Computed values

When Ti2Cd (space group Fmmm) is calculated with r2SCAN+SOC, the density of states within about 0.4 eV of the Fermi level is 0.680 states/eV per atom.

We ran HSE06 on wurtzite gallium nitride and found that its calculated band gap is 3.20 eV. Measurements on it find a band gap of 3.39 eV (2H, direct).

When ScTi3N4 (space group Cmmm) is calculated with rVV10, the volume is 10.2 Å³ per atom.

We ran AM05 on CaZn4Se4Te (space group Imm2) (+1.5% shear strain between [100] and [010]) and found that its calculated smallest direct gap is 1.075 eV.

We ran PET-OMat-S (machine-learned potential) on RuRhCdSn (space group F-43m) and found that its shear modulus (Hill average) is 65.89 GPa, its Young's modulus (Hill average) is 173.3 GPa, its elastic constant C11 is 228.4 GPa, its elastic constant C12 is 119.7 GPa, its elastic constant C44 is 74.92 GPa and its Poisson's ratio (Hill average) is 0.315.

We ran HISS on RhPtCu4 (space group P4/mmm) and found that its volume is 12.7 Å³ per atom.

When ordered Al0.5Ga1.5Te3 (space group P1) is calculated with SevenNet-0 (machine-learned potential), the energy of formation is -0.38 eV per atom.

When Li2HgSiS3Se (space group Cm) is calculated with evGW0@PBEsol, the calculated smallest direct gap is 3.143 eV.

We ran PBEsol on Ru2PtNi (space group Cmmm) (biaxially strained by +0.8% in the (100) plane) and found that its volume is 13.3 Å³ per atom.

When Ag2B2SeS3 (space group P1) is calculated with evGW0@PBEsol, the calculated band gap is 2.50 eV.

When Al4P3Sb (space group I-42m) is calculated with PBEsol, the lowest optical phonon at the zone centre (negative if imaginary) is 101.8 cm⁻¹, the mean lattice thermal conductivity at 300 K is 24.87 W/(m K), the lattice thermal conductivity across the c axis at 300 K is 26.17 W/(m K), the lattice thermal conductivity along the c axis at 300 K is 22.28 W/(m K) and the mean lattice thermal conductivity at 300 K with a single isotope of each element is 25.18 W/(m K).

When Co4PtNi (space group P6/mmm) is calculated with PBEsol, the transverse speed of sound in a polycrystal is 2.706 km/s and the elastic Debye temperature is 401.7 K.

We ran PET-MAD-S 1.6 (machine-learned potential) on MgGePAs (space group I212121) and found that its lowest optical phonon at the zone centre (negative if imaginary) is 95.29 cm⁻¹.

We ran r2SCAN+SOC on La2AgCu (space group P4/mmm) and found that its density of states within about 0.2 eV of the Fermi level is 0.889 states/eV per atom and its mean Fermi velocity is 4.224 10⁵ m/s.

When KSrHgAs (space group F-43m) is calculated with PET-MAD-S 1.6 (machine-learned potential), the longitudinal speed of sound in a polycrystal is 3.081 km/s, the transverse speed of sound in a polycrystal is 1.723 km/s and the elastic Debye temperature is 184.3 K.

When ordered RbLaS0.5Se1.5 (space group P3m1) is calculated with HSE06, the energy of formation is -2.03 eV per atom.

We ran r2SCAN+SOC on NaLiCdSnTe4 (space group I-4) and found that its volume is 35.8 Å³ per atom.

We ran PET-MAD-S 1.6 (machine-learned potential) on Li3OI (space group Pm-3m) and found that its volume is 14.1 Å³ per atom.

When TaW2MoAs4 (space group Amm2) (on the lattice of TaW2MoP4) is calculated with PBEsol, the density of states within about 0.2 eV of the Fermi level is 0.371 states/eV per atom.

When LaBiO2S (space group P3m1) is calculated with r2SCAN, the mean electron mass is 0.57 electron masses.

We ran PET-OMat-S (machine-learned potential) on Ca5Mg (space group P4/mmm) (remark: without LO-TO splitting) and found that its top optical phonon is 187 cm⁻¹.

When ZrNbMo (space group I4mm) is calculated with MACE-MPA-0 (machine-learned potential), the shear modulus (Hill average) is 29.13 GPa, the Young's modulus (Hill average) is 82.07 GPa, the elastic constant C11 is 256.8 GPa, the elastic constant C12 is 80.02 GPa, the elastic constant C13 is 102.1 GPa and the elastic constant C33 is 272.8 GPa.

We ran WC on AlGa3N2AsSb (space group Pmm2) and found that its density of states within about 0.4 eV of the Fermi level is 0.211 states/eV per atom.

We ran TASK on ordered CdSnP1.5Sb0.5 (space group C2) and found that its mean electron mass is 0.08 electron masses.

We ran r2SCAN on Be2Zn3S2Se3 (space group R3m) and found that its density is 4.432 g/cm³, its mean distance to the nearest neighbour is 2.261 Å, its lattice constant a is 3.788 Å, its lattice constant c is 46.61 Å and its mean distance from the Be site to its 4 nearest neighbours is 2.251 Å.

When MgHfPt2 (space group Fm-3m) is calculated with PET-OMAD-S (machine-learned potential), the bulk modulus is 160 GPa.

We ran SG4 on SrMg2PtGe (space group I4mm) and found that its volume is 22.2 Å³ per atom.

We ran r2SCAN on In2AsN (space group P4/mmm) (at 6 GPa) and found that its lattice constant a is 3.657 Å, its lattice constant c is 5.139 Å, its density is 7.698 g/cm³, its mean distance to the nearest neighbour is 2.569 Å, its shortest distance from In to its first shell of neighbours is 2.569 Å and its longest distance from In to its first shell of neighbours is 2.586 Å.

When Zr2AuGa (space group Pmmm) is calculated with HSE06, the energy of formation is -0.54 eV per atom.

When Cu2CdI4 (space group I-42m) is calculated with PET-MAD-S 1.6 (machine-learned potential), the elastic constant C44 is 12.81 GPa, the Poisson's ratio (Hill average) is 0.306, the longitudinal speed of sound in a polycrystal is 2.539 km/s, the transverse speed of sound in a polycrystal is 1.343 km/s and the elastic Debye temperature is 139.4 K.

When ordered Zr0.25Ti0.25Hf0.5O2 (space group C222) is calculated with LDA, the calculated band gap is 2.90 eV.

When CaYNi2 (space group P4/mmm) (same cell size and shape as CaYPt2) is calculated with r2SCAN+rVV10, the density of states within about 0.2 eV of the Fermi level is 0.592 states/eV per atom and the mean Fermi velocity is 4.634 10⁵ m/s.